First-principles data

| compound | symmetry | theory | remark | highest zone-center phonon [cm-1] |
|---|---|---|---|---|
| ZnAgCd<sub>2</sub>Ba | I4mm, No. 107 | SevenNet-l3i5 (machine-learned potential) | without LO-TO splitting | 140 |
| Al<sub>3</sub>AgAs<sub>2</sub>Te<sub>2</sub> | P-4m2, No. 115 | DFT (PBEsol) | without LO-TO splitting | 368 |